Simulation summary

When SrCaAuSb (space group F-43m) (uniaxial strain ∥ [100]: -0.75%) is calculated with DFT (LDA), the energy relative to the unstrained structure is 0.304 meV atom⁻¹ and the uniaxial stress (tension positive) is -0.465 GPa. When InSnSb2 (space group Cmmm) is calculated with DFT-HSE06, the density of states N(E) averaged over approximately EF ± 0.2 eV is 0.526 states/eV per atom and the avg. Fermi velocity vF is 8.177 10⁵ m/s.